DFT results

formula  symmetry  method  frequency of the lowest Γ-point optical mode (negative values denote imaginary frequencies) [cm^-1]
Ge2 Pb1 Si5  I-42m  GGA-PBEsol  69.22
Hf5 Pd1  P4/mmm  HSE  53.50